DFT results

## In6Sn7 (R-3m)
PBEsol results
computed electronic band gap: 0.00 eV

## BaSrCrO4(010) surface (P21/m), 11.5 Å film
HSEsol results
CBM depth below vacuum: 1.83 eV

## LaY3In2(110) surface (Pmc21), 4.7 Å film
HSE06 results
remark: doubtful: it includes the strain energy of another functional's geometry
surface energy σ: 1.10 J m⁻²

## NbOBr2 (P-1), sheet, 2 layers
HSE12s results
CBM depth below vacuum: 4.68 eV

## Co3CuAl2(11-20) surface (P3m1), 3.9 Å film
r2SCAN results
computed electronic band gap: 0.00 eV

## Sc2ZrGa2 (P4/mbm), (101) surface, 12.3 Å film
r2SCAN results
remark: doubtful: the cells may differ in a second way, such as a distortion that only some of them made, so their differences needn't come from the stated change
surface energy σ: 1.51 J m⁻²

## Mg3ZnAl (C2/m)
PET-OMat-S (machine-learned potential) results
ΔE_f: 0.01 eV per atom

## ZrV2Mn (Immm)
HSE06 results
computed electronic band gap: 0.00 eV

## PuTa2Rh9 (P-3m1)
PBEsol results
mean atomic volume: 14.7 Å3/atom

## RhZnSn (F-43m), Al_Zn, 1 in 8
MACE-MPA-0 (machine-learned potential) results
substitution energy E_sub: -0.69 eV

## BaPt2Al2 (P4/nmm), (100) surface, 4.4 Å film
MS1 results
electronic density of states near the Fermi level (within about 0.2 eV): 0.384 states/eV per atom

## DyTiGe, (001) film, about 8 Å thick, with Sc for the outermost Dy
HSE06 results
remark: doubtful
work function: 2.97 eV